Computed values

crystal; case; theory; remark; energy of reaction for ligand uptake [eV]
α-AlF3(01-12) at its fivefold site; reaction Al(NMe2)2* + F* + HNMe2(g) → Al(NMe2)3* + HF(g) at a top Al atom (originally bonded to 5 F), 1.92 nm² cell; ωB97M-V//r2SCAN+rVV10; "not checked against measurements; a state may be metastable"; 1.28
clean In₂O₃(111) surface of the bixbyite phase; reaction In(OCH3)2* + CH3OH(g) → In(OCH3)3* + H* (on O) at a top In atom (originally bonded to 5 O), 1.78 nm² surface cell; RPBE//r2SCAN+rVV10; "not checked against measurements; a state may be metastable"; 0.22
fluorinated monoclinic ZrO2(-111), with 18.0 F per nm²; reaction ZrCl3* + F* + HCl(g) → ZrCl4* + HF(g) at a top Zr atom (originally bonded to already come out onto the surface, 6.4 Å from its site, and has 6 F), in a rebuilt form of the surface, 1.33 nm² cell; HSE06-D3(BJ)//r2SCAN+rVV10; "not checked against measurements; a state may be metastable; the surface has many rebuilt forms, and lower ones may exist; the surface is metastable, as it has a lower form"; 0.36
amorphous Al₂O₃ surface with an F coverage of 7.2 nm⁻²; reaction Al* + NH3(g) → Al(NH3)* at a top Al atom (originally bonded to 2 O and 2 F), 1.11 nm² surface cell; RPBE//r2SCAN+rVV10; "not checked against measurements; a state may be metastable; one patch of a glass that a learned potential made; the surface is metastable, as it has a lower form"; -0.89
HfF₄(100) surface; reaction Hf(C2H5)3* + F* + C2H6(g) → Hf(C2H5)4* + HF(g) at a top Hf atom (originally bonded to 6 F), 1.52 nm² surface cell; r2SCAN+rVV10; not checked against measurements; 4.42
amorphous HfO₂ surface with an F coverage of 6.7 nm⁻²; reaction Hf(HCOO)3* + F* + HCOOH(g) → Hf(HCOO)4* + HF(g) at a top Hf atom (originally bonded to 5 F and 1 O), 1.19 nm² surface cell; ωB97M-V//r2SCAN+rVV10; "not checked against measurements; a state may be metastable; one patch of a glass that a learned potential made; the surface is metastable, as it has a lower form"; 0.21
ZnF₂(110) surface; reaction Zn(HCOO)* + F* + HCOOH(g) → Zn(HCOO)2* + HF(g) at a top Zn atom (originally bonded to 5 F), 1.65 nm² surface cell; RPBE//r2SCAN+rVV10; "not checked against measurements; a state may be metastable"; 0.55
fluorinated wurtzite ZnO (10-10) surface with an F coverage of 11.9 nm⁻²; reaction Zn(PEt3)* + PEt3(g) → Zn(PEt3)2* at a top Zn atom (originally bonded to 4 F and 1 O), 1.34 nm² surface cell; RPBE//r2SCAN+rVV10; "not checked against measurements; a state may be metastable; crowded by its periodic images; the surface is metastable, as it has a lower form"; -0.11
clean (110) facet of rutile-structured TiO₂; reaction Ti(hfac)3* + Hhfac(g) → Ti(hfac)4* + H* (on O) at a top Ti atom (originally bonded to 5 O), 1.15 nm² surface cell; HSE06-D3(BJ)//r2SCAN+rVV10; "not checked against measurements; a state may be metastable; crowded by its periodic images; sensitive to the slab's thickness"; -0.10
fluorinated β-Ga₂O₃(010) with 11.6 F/nm²; reaction Ga* + F* + Htfac(g) → Ga(tfac)* + HF(g) (tfac = trifluoroacetylacetonate) at a top Ga atom (originally bonded to 3 F and 2 O), 1.37 nm² surface cell; rev-vdW-DF2//r2SCAN+rVV10; "not checked against measurements; a state may be metastable; the surface is metastable, as it has a lower form"; -0.59
LaF₃(0001) surface; reaction La* + F* + SiI4(g) → LaI* + SiFI3(g) at a top La atom (originally bonded to 9 F), 1.33 nm² surface cell; ωB97M-V//r2SCAN+rVV10; not checked against measurements; -0.80
(100) surface of β-ZrF₄; reaction Zr* + F* + SiCl4(g) → ZrCl* + SiFCl3(g) at a top Zr atom (originally bonded to 6 F), 1.54 nm² surface cell; ωB97M-V//r2SCAN+rVV10; not checked against measurements; -0.25
SnF₄(001) surface; reaction Sn* + F* + HCl(g) → SnCl* + HF(g) at a top Sn atom (originally bonded to 6 F), 1.65 nm² surface cell; ωB97M-V//r2SCAN+rVV10; not checked against measurements; -0.36
fluorinated rutile SnO₂(110) (9.3 F/nm²); reaction SnCl* + F* + HCl(g) → SnCl2* + HF(g) at a top Sn atom (originally bonded to 5 O and 1 F), 1.29 nm² surface cell; ωB97M-V//r2SCAN+rVV10; "not checked against measurements; a state may be metastable; sensitive to the slab's thickness"; 2.57
GaF₃(01-12) + 1 GaF₃ unit; reaction GaCl2* + F* + HCl(g) → GaCl3* + HF(g) at the added Ga atom (originally bonded to 6 F), 2.01 nm² surface cell; HSE06-D3(BJ)//r2SCAN+rVV10; not checked against measurements; -0.17
CdF₂(111) surface; reaction Cd* + F* + HCl(g) → CdCl* + HF(g) at a top Cd atom (originally bonded to 7 F), 1.50 nm² surface cell; r2SCAN+rVV10; not checked against measurements; -0.76
clean monoclinic ZrO₂(-111) surface; reaction Zr* + Hacac(g) → Zr(acac)* + H* (on O) at a top Zr atom (originally bonded to 6 O), 1.33 nm² surface cell; ωB97M-V//r2SCAN+rVV10; not checked against measurements; -2.87
glassy HfF₄; reaction Hf* + F* + SiI4(g) → HfI* + SiFI3(g) at a top Hf atom (originally bonded to 6 F), 1.39 nm² surface cell; r2SCAN+rVV10; "not checked against measurements; one site of one small amorphous model"; -0.27
MgF₂(110) surface; reaction Mg* + F* + H2(g) → MgH* + HF(g) at a top Mg atom (originally bonded to 5 F), 1.58 nm² surface cell; RPBE//r2SCAN+rVV10; "not checked against measurements; a state may be metastable"; 2.17
ScF₃(100) surface at a six-coordinate site; reaction Sc(CH3)2* + F* + Al(CH3)3(g) → Sc(CH3)3* + AlF(CH3)2(g) at a top Sc atom (originally bonded to 6 F), 1.62 nm² surface cell; r2SCAN+rVV10; not checked against measurements; 0.89